{"formula": "gas-phase protolysis ScCp2Cl + HCl → ScCpCl2 + CpH", "xc": "PBE0-D3(BJ)//ωB97X-D3(BJ)", "remark": "the same calculation in ωB97M-V missed its lab check on activation energies; the saddle lies below the separated products", "ΔH‡(298 K) relative to separated reactants on the singlet surface [kJ/mol]": -6.4}
{"formula": "SiO2(101) (α-cristobalite, 4.9 single silanols/nm²)", "case": "band of the O-H stretch of hydrogen-bonded OH bonded to Si (the higher in wavenumber of 2 such; one mode per cell) at the reacting site after the step O-H* + Mo(NMe2)4 → O-Mo(NMe2)3* + HNMe2, 1.6 nm² cell", "xc": "GGA-PBEsol", "remark": "not checked against measurements; the product may have lower forms", "IR intensity per cell from the dynamic dipole normal to the surface [km/mol]": 15}
{"formula": "structurally amorphous Ni2Si", "case": "melt-quenched, begun with parallel moments", "xc": "r2SCAN on PBEsol geometries", "remark": "this functional tends to overestimate metals' moments; a learned potential made the glass", "density of states at the Fermi energy N(E_F) [states/(eV atom)]": 0.48, "energy above the Pnma crystal [eV/atom]": 0.140}
{"formula": "ordered Ga0.875Al0.125As", "sg": "F-43m", "case": "beryllium replacing gallium, an ordered alloy, on the 4a site with 4 As neighbours at a mean 2.46 Å", "xc": "r2SCAN meta-GGA", "Bader charge of the Be atom in charge state -1 [e]": 1.58}
{"formula": "La,Si-codoped m-HfO2 (P21/c), 12.5% La and 6.25% Si per cation site, compensating V_O on 3.12% of O sites", "case": "stress-free, one quasi-random Hf26La4Si2O62 cell", "xc": "r2SCAN+rVV10", "remark": "a more distorted form of the stress-free monoclinic phase is lower", "ECN of O": 3.0, "average bond distance of O to its bonded neighbors [angstrom]": 2.080}
{"formula": "non-crystalline In-Zn oxide of metal composition In:Zn = 1:3", "case": "O atom (bonded to 4 In; 2.75 Å from the defect) at an O vacancy (charge +2; the missing O was bonded to 2 In and 2 Zn; nearest metals Zn at 2.3 Å, Zn at 2.4 Å, In at 2.5 Å, In at 2.6 Å and Zn at 2.9 Å)", "xc": "r2SCAN meta-GGA", "remark": "not checked against measurements; a learned potential made the glass; without the cell's charged background, about 0.2 eV higher per unit of positive charge; with the core hole its sign may differ", "O 1s BE shift (initial state only) vs. mean O BE of the defect-free film [eV]": 0.29, "defect-induced initial-state shift in the O 1s binding energy of the same atom [eV]": 0.29}
{"formula": "SiH2I2/(CH3)3CN-covered tetragonal MoSi2(112) (Si-terminated, 2.4 (CH3)3CN/nm²)", "case": "1.65 nm² cell", "xc": "RPBE//rev-vdW-DF2", "remark": "the same calculation in rev-vdW-DF2 missed its lab check on clean surfaces; the clean surface's cell may differ in width", "coverage-induced change in adsorption energy from the clean surface (positive if weaker) [eV]": 0.06}
{"formula": "wurtzite zinc oxide", "case": "antimony replacing zinc, net spin 0 μB at charge +3 and 1 μB at charge +2, in a metastable form at charge +2", "xc": "HSE06 hybrid DFT", "remark": "one charge is never the lowest (negative U); such energies were too low in their lab check", "vertical optical transition energy for electron ionization at q = +2 [eV]": 1.74, "vertical luminescence energy for valence-band hole capture, initial defect charge +2 [eV]": 0.81}
{"formula": "bare Ge(001)-(2×1) surface, biaxial strain −3.0%", "case": "reaction Si2H6(g) → SiH3* + SiH3* (dissociative adsorption; the two halves go to the two atoms of one dimer) at whichever two nearby dimer atoms give the lowest path (bare Ge and bare Ge), 2.41 nm² cell", "xc": "transition-state theory on rev-vdW-DF2//r2SCAN+rVV10", "remark": "r2SCAN+rVV10 missed its lab check on barriers; a lower path may exist", "log rate (base 10, s⁻¹ per free site) with the gas at 1 Torr as the initial state, at 300 °C": -3.7, "log rate (base 10, s⁻¹ per free site) with the gas at 1 Torr as the initial state, at 400 °C": -2.8, "log rate (base 10, s⁻¹ per free site) with the gas at 1 Torr as the initial state, at 500 °C": -2.2, "log10 k_ads→TS (k in s⁻¹) at 300 °C": 3.2, "log10 k_ads→TS (k in s⁻¹) at 400 °C": 4.5, "log10 k_ads→TS (k in s⁻¹) at 500 °C": 5.5}
{"formula": "Ti", "sg": "P63/mmc", "case": "(1 1 -2 11) surface, unreconstructed, vicinal to (0001)", "xc": "GGA-PBEsol", "remark": "not checked against measurements", "surface formation energy [J m⁻²]": 2.27}
{"formula": "rutile TiO2", "sg": "P42/mnm", "case": "Mn on Ti's site, charge -2, spin 5/2, about D2h symmetry, nucleus: O with 2 Ti at 1.86 to 1.87 Å and 1 Mn at 2.07 Å, 2.07 Å from the atom with the most spin, mean of 2 alike", "xc": "r2SCAN on HSE06 geometries", "¹⁷O NQCC [MHz]": -1.66, "net spin within the atom's Voronoi cell [electrons]": 0.022}
{"formula": "monoclinic zirconium dioxide", "case": "chlorine–calcium defect pair (Cl_O–Ca_Zr), charge -2, spin 1/2, on the O site with 3 Zr at a mean 2.09 Å, about C1 symmetry, nucleus: Ca with 6 O at 2.21 to 2.45 Å and 1 Cl at 2.66 Å, part of the defect, 3.63 Å from the atom with the most spin", "xc": "r2SCAN on HSE06 geometries", "quadrupole coupling constant e²qQ/h of ⁴³Ca [MHz]": -2.72, "net spin within the atom's Voronoi cell [electrons]": 0.001}
{"formula": "Ni_1 on Hf(0001)", "xc": "GGA-PBEsol", "remark": "the same calculation in r2SCAN+rVV10 missed its lab check on barriers", "adatom migration barrier for hopping in the most favorable direction [eV]": 0.251}
{"formula": "adlayer of CH2CHCH2 on the Al termination of NiAl(100)", "case": "1.0 nm² cell", "xc": "rev-vdW-DF2", "remark": "not checked against measurements; a forced packing, past saturation", "E_f per adsorbate at 7.0 nm⁻² (average, referenced to CH4(g) and H2(g)) [eV]": 2.66}
{"formula": "vanadium aluminum carbide", "sg": "P63/mmc", "case": "germanium replacing vanadium", "xc": "optB86b-vdW on r2SCAN geometries", "remark": "not checked against measurements", "solution energy of Ge relative to bulk Ge and bulk V [eV]": 3.89}
{"formula": "monoclinic HfO2", "sg": "P21/c", "case": "Ca on Hf's site next to interstitial Cu, charge +2, spin 1/2, about C1 symmetry, nucleus: Ca with 7 O at 2.18 to 2.39 Å and 1 Cu at 2.56 Å, part of the defect, 2.37 Å from the atom with the most spin", "xc": "HSE06 hybrid DFT", "remark": "the isotropic part lacks core polarization", "smallest-magnitude principal value of the ⁴³Ca hyperfine tensor [MHz]": -1.25, "⁴³Ca hyperfine tensor eigenvalue of intermediate absolute value [MHz]": -1.28, "⁴³Ca principal hyperfine constant A_3 (largest in magnitude) [MHz]": -5.49}
{"formula": "an O vacancy with added SH near the interface of amorphous HfO2 on amorphous In2O3", "case": "0.6 Å into the amorphous In2O3 from interface 1", "xc": "HSE06 hybrid DFT", "remark": "one site in one model; a metastable level; the glass itself may hold the carrier; the passivant doesn't stay bonded at the defect; includes a wider rearrangement of the stack; its depth differs with its charge; this method missed its lab check", "trap energy E_T − E_V for the +4/+3 transition, with respect to the a-In2O3 valence band [eV]": 0.55}
{"formula": "perovskite-phase SrZrO3 with 1 zinc and 2 tantalum co-substituted for zirconium in every 8 formula units", "case": "lowest arrangement found, stress-free, space group P-1, pseudocubic axes a ≤ b ≤ c, single domain at 0 K and fixed strain", "xc": "r2SCAN+rVV10 with PBEsol's Born charges and ε∞", "remark": "this method missed its lab check", "smallest principal component of the static permittivity tensor": 33.8, "intermediate principal value of the static permittivity tensor": 35.7, "largest eigenvalue of the static dielectric tensor": 46.8}
{"formula": "elementary step SiH(CH3)3* → Si(CH3)3* + H* on F-covered Ru(0001) with 11.8 preadsorbed F atoms per nm²", "case": "1.02 nm² cell", "xc": "optB88-vdW//rev-vdW-DF2", "remark": "the same calculation in rev-vdW-DF2 missed its lab check on clean surfaces' barriers; the barrier may be too high, as the path starts above the reactants' lowest state; the clean surface's value is doubtful", "transition-state energy relative to that on the clean surface, both referenced to the gas phase [eV]": 0.51}
{"formula": "an O vacancy near the interface of orthorhombic Hf0.5Zr0.5O2(100) on amorphous SiO2", "case": "0.3 Å into the orthorhombic Hf0.5Zr0.5O2 from interface 2, total charge 0, reaction: the O vacancy + H2 → 2 H on its cations", "xc": "HSE06 hybrid DFT", "remark": "one path at one site in one model; an end point may not be fully relaxed; not checked against measurements", "energy of the reaction-path starting point relative to the neutral site and H2 at infinite separation [eV]": 0.03, "apparent reaction barrier measured from the isolated neutral site and gaseous H2 [eV]": 0.96, "E_FS relative to neutral site + H2(g) [eV]": -0.46}
{"formula": "the aqueous cleavage of the Ti-O bond of Ti(OH)3-OTi(OH)3 (a cluster model of TiO2) by HF2⁻", "case": "2 further explicit waters, etchant at 1 mol/L, a path on which the metal first binds the new group", "xc": "ωB97M-V/SMD//B3LYP-D4", "remark": "this method missed its lab check; the change with temperature is unreliable; the metal has fewer neighbors than in many solids, so may react far more easily than its film; the metal may hold too few waters; ωB97M-V's barriers on metals are below measured ones; forms with a further bridge, which can be much lower, were left out", "Gibbs free energy barrier at 80 °C (largest rise from the reactants or any preceding minimum) [kJ/mol]": 39.9, "log10 k (Eyring, per bond, k in s⁻¹, 80 °C, 1 M etchant)": 7.0}
{"formula": "H-terminated Si(100)-(2×1) (one H per dimer atom)", "case": "band of the rock of CH3 bonded to C (mixed with the N-C stretch of CH3 bonded to N; the higher in wavenumber of 2 such; one mode per cell) at the reacting site after the step Si-H* + Hf(NEtMe)4 → Si-Hf(NEtMe)3* + HNEtMe, 1.2 nm² cell", "xc": "r2SCAN+rVV10", "remark": "the product may have lower forms", "ν̃_harm [cm-1]": 1227}
{"formula": "product complex of the gas-phase ligand exchange RuF5 + SiH3N(CH3)2 → Ru(N(CH3)2)F4 + SiH3F", "case": "quartet", "xc": "ωB97X-D3(BJ)", "Si–F separation for the bond created by the reaction [angstrom]": 1.68, "Mayer bond order of the new Si–F bond made by the reaction": 0.77}
{"formula": "non-crystalline In-Zn oxide of metal composition In:Zn = 1:5", "case": "O atom (bonded to 1 In and 2 Zn at 1.90 to 2.09 Å), defect-free, quenched sample 3", "xc": "LAK on r2SCAN geometries", "remark": "such values missed their lab check; a learned potential made the glass", "NQCC C_Q for ¹⁷O [MHz]": 2.40}